Computed values

[r2SCAN] amorphous oxide with a metal composition of In:Ga:Zn = 4:2:3, In atom (neighbours O at 2.12, 2.14, 2.21, 2.28 and 2.37 Å; H at 1.82 Å; nearest metal Zn at 3.06 Å; 1.82 Å from the defect) at interstitial H (charge -1; as H on metal; nearest metals In at 1.8 Å, In at 2.0 Å, Ga at 2.1 Å, In at 2.6 Å and In at 3.5 Å) (remark: such values missed their lab check, which had only other elements; a learned potential made the glass; usually not the lowest form at this charge): ¹¹⁵In quadrupole coupling C_Q (eQV_zz/h) = -174 MHz, quadrupole asymmetry parameter η = 0.89
[r2SCAN] am-InGaZnO4, In atom (with a share of the trapped electrons; neighbours O at 2.11, 2.13, 2.27 and 2.56 Å; nearest metal In at 2.94 Å; 3.6 Å from the defect) at interstitial H (charge -1; as a hydroxyl; nearest metals Zn at 2.2 Å, Ga at 2.2 Å, Ga at 2.6 Å, Zn at 2.8 Å and In at 3.1 Å) (remark: such values missed their lab check, which had only other elements; a learned potential made the glass; metals trap two of the electrons, and in HSE06 such forms are almost never as stable as charge +1; includes a lasting rearrangement of the glass): ¹¹⁵In quadrupole coupling C_Q (eQV_zz/h) = 319 MHz, quadrupole asymmetry parameter η = 0.37
[r2SCAN] amorphous oxide with a metal composition of In:Ga:Zn = 2:1:2, In atom (bonded to 6 O; 3.74 Å from the defect) at an O vacancy (charge 0; the missing O was bonded to 2 In and 2 Zn; nearest metals In at 2.0 Å, In at 2.2 Å, Zn at 2.6 Å, Zn at 3.1 Å and In at 3.7 Å) (remark: such values missed their lab check, which had only other elements; a learned potential made the glass; it may ionize in a larger cell; the sign means little, as η is near 1): ¹¹⁵In quadrupole coupling C_Q (eQV_zz/h) = -334 MHz, quadrupole asymmetry parameter η = 0.97
[LAK on r2SCAN geometries] amorphous In-Ga-Zn oxide (In:Ga:Zn = 2:1:1), In atom (bonded to 7 O; 3.64 Å from the defect) at an O vacancy holding two H (charge 0; as two H on metals; the missing O was bonded to 3 In and 1 Zn; nearest metals In at 2.0 Å, In at 2.2 Å, In at 2.3 Å, Zn at 3.1 Å and Ga at 3.6 Å) (remark: such values missed their lab check, which had only other elements; a learned potential made the glass): ¹¹⁵In quadrupole coupling C_Q (eQV_zz/h) = -100 MHz
[LAK on r2SCAN geometries] am-In2O3, In atom (bonded to 6 O; 3.89 Å from the defect) at an O vacancy (charge 0; the missing O was bonded to 3 In; nearest metals In at 1.7 Å, In at 2.0 Å, In at 2.6 Å, In at 3.8 Å and In at 3.8 Å) (remark: such values missed their lab check, which had only other elements; a learned potential made the glass; it may ionize in a larger cell): ¹¹⁵In quadrupole coupling C_Q (eQV_zz/h) = -151 MHz
[HSE06 on r2SCAN geometries] amorphous In-Ga-Zn oxide (In:Ga:Zn = 2:1:3), In atom (bonded to 5 O; 3.25 Å from the defect) at interstitial H (charge +1; as a hydroxyl; nearest metals In at 2.3 Å, Zn at 2.5 Å, In at 2.6 Å, Zn at 3.0 Å and In at 3.1 Å) (remark: such values missed their lab check, which had only other elements; a learned potential made the glass): ¹¹⁵In quadrupole coupling C_Q (eQV_zz/h) = -175 MHz
[LAK on r2SCAN geometries] amorphous oxide with a metal composition of In:Ga:Zn = 3:1:2, In atom (with a share of the trapped electrons; neighbours O at 2.07, 2.22 and 2.39 Å; nearest metal Zn at 2.75 Å; 1.7 Å from the defect) at an O vacancy (charge 0; the missing O was bonded to 1 In, 2 Ga and 1 Zn; nearest metals In at 1.7 Å, Ga at 2.0 Å, Zn at 2.1 Å, Ga at 2.2 Å and In at 3.7 Å) (remark: such values missed their lab check, which had only other elements; a learned potential made the glass; it may ionize in a larger cell): ¹¹⁵In quadrupole coupling C_Q (eQV_zz/h) = -428 MHz, quadrupole asymmetry parameter η = 0.50
[r2SCAN with semicore states] amorphous ternary oxide containing indium and zinc in a mole ratio of 2 to 1, In atom (bonded to 6 O at 2.11 to 2.28 Å), defect-free, quenched sample 2 (remark: such values missed their lab check, which had only other elements; a learned potential made the glass): ¹¹⁵In quadrupole coupling C_Q (eQV_zz/h) = 73 MHz